Simulation summary

trigonal SrCaMgP₂ (P3m1) by diffusion Monte Carlo on cohesion (with LDA's fixed nodes, against r2SCAN) => DMC correction to the cohesive energy -0.17 eV/atom